Simulation summary

[r2SCAN+rVV10] α-cristobalite SiO2(101) terminated by 4.9 non-geminal single silanol groups per nm², reaction O-Hf(NEtMe)3* + O → O-HfO(NEtMe)2* + NEtMe (ligand's substitution by a radical; following O-H* + Hf(NEtMe)4 → O-Hf(NEtMe)3* + HNEtMe; the grafted Hf is bonded to one O and one OH of the surface), 1.63 nm² cell: length of the newly formed Hf-O bond in the product = 1.84 angstrom